Simulation summary

clean TiN(100), reaction Mo(cht)(CO)3 → C10H7MoO3* + H* (by C-H scission, on the surface's metal atoms; Mo(cht)(CO)3 = tricarbonyl(cycloheptatriene)molybdenum) at a full inhibitor layer of butanal (bound by butanal → C4H7O* + ½ H2; 5.6 per nm²), 1.78 nm² cell by r2SCAN+rVV10 => Bader charge of the reacting C atom at the transition state -0.01 e, Bader charge of the reacting H atom at the transition state -0.35 e